Calculated properties

When the gas-phase dissociative ionization e⁻ + SiCl2(NMe3) → SiCl2⁺ + NMe3 + 2 e⁻ is calculated with CCSD(T)//ωB97X-D3(BJ) (remark: not checked against measurements), the thermodynamic threshold energy at 0 K is 10.84 eV.

We ran rev-vdW-DF2 on thiophene adsorbed on Mo(110), with half a layer of O in threefold hollows (2×1) (0.89 intact molecules per nm²) and found that its shortest S-Mo bond length between adsorbate and surface is 2.74 Å.

When the reaction HfCl4 → HfCl3* + Cl* at a full inhibitor layer of trichloro(propyl)silane (bound by Si(nPr)Cl3 → SiC3H7Cl* + 2 Cl*; 1.3 per nm²), less one molecule per cell, on clean Ru(0001) (1.57 nm² surface unit cell, gas-phase pressure of 10 Pa) is calculated with transition-state theory on optB88-vdW//r²SCAN+rVV10 (remark: not checked against measurements; an unconfirmed saddle; the inhibitors move aside, over an unknown barrier; with estimated vibrations), the Arrhenius activation energy at 250 °C, relative to the adsorbed state is 0.21 eV, the log10 k$_{fwd}$ (k$_{fwd}$ in s⁻¹, adsorbed reactant) at 250 °C is 11.1, the log10 of the rate constant of the reverse reaction in s⁻¹ at 250 °C is 11.5 and the log10 of forward reaction events per site per second at 250 °C, disregarding the reverse reaction is 4.1.

We ran r²SCAN on a Ga atom (with a share of the trapped electrons; neighbours O at 1.83, 1.88 and 1.93 Å; nearest metal Ga at 2.42 Å; 2.96 Å from the defect) at interstitial H (charge -1; as a hydroxyl; nearest metals Ga at 2.4 Å, Zn at 2.6 Å, In at 2.6 Å, Ga at 3.0 Å and Ga at 3.1 Å) in low-density amorphous InGaZnO$_{4}$ (4.75 g/cm³) (remark: such values missed their lab check; a learned potential made the glass; metals trap two of the electrons, and in HSE06 such forms are almost never as stable as charge +1; includes a lasting rearrangement of the glass) and found that its ⁷¹Ga C_Q is 23.9 MHz and its EFG asymmetry parameter η is 0.79.

We ran HSE06 on P42/nmc-phase ZrO$_{2}$ with 3.12% Sn cation substitution and uncompensated vacancies on 1.56% of the O sites (σ = 0, single SQS configuration, Zr$_{31}$SnO$_{63}$) (remark: not checked against measurements) and found that its calculated E$_{gap}$ (counting any defect levels) is 4.0 eV.

We ran r²SCAN on r²SCAN+rVV10 geometries on the adsorbed product of the step O-H* + SiH2(NEt2)2 → O-SiH2(NEt2)* + HNEt2 on hydroxylated α-Al2O3(0001), with 15.3 bridging OH per nm² (coverage 0.73 per nm²) (remark: the product may have lower forms) and found that its E$_{vac}$(with adsorbate) − E$_{vac}$(without adsorbate) is 0.08 eV.

When the O-loss channel forming RuOI$_{2}$⁻ in DEA to gaseous RuO$_{2}$I$_{2}$ is calculated with CCSD(T)//ωB97X-D3(BJ) (remark: not checked against measurements; a large triples correction), the thermodynamic threshold energy at 0 K is 1.23 eV.

When Ag in place of one Al atom in the top plane of the Al-terminated RuAl(100) surface is calculated with RPBE on rescaled rev-vdW-DF2 geometries (remark: the same calculation in rev-vdW-DF2 missed its lab check on pure metals), the ΔE$_{sub}$ (Ag from Ag(s), Al to Al(s)) is 1.22 eV and the solute segregation energy (zero at the corresponding site 5.8 Å deep, negative where this site is more stable) is -2.22 eV.